DFT results

the reaction Ir(CH2CHCH2)3* → Ir(CH2CHCH2)2* + CH2CHCH2* on Ir(111) precovered with 3.7 NH per nm², 1.61 nm² cell
functional: rev-vdW-DF2
remark: this method missed its lab check on clean surfaces' barriers; counts from the reactant's rearranged layer; the top may be too high, as its layer is in a higher form than the reactant's; the search may have missed a lower arrangement of the layer; DFT didn't follow the whole path; the saddle is mainly another motion than the bond's breaking; it binds differently on the clean surface; the clean surface's value is doubtful
energy of the transition state less that on the clean surface, both relative to the gas: 1.31 eV